bare, unpassivated (100) TiN, surface Ti atom (bonded to 5 N, and to Si of the adsorbate; 0.1 Å below the adsorbate-free surface's top heavy atom) beside intact adsorbed SiCl2, coverage = 0.86/nm2 / r2SCAN ΔSCF on r2SCAN+rVV10 geometries (remark: its lab check passed, but had no case like this; its calibration, in a metal, may not carry over) / Ti 2p3/2 core-level binding energy relative to EF (calibrated against one experimental peak) 454.61 eV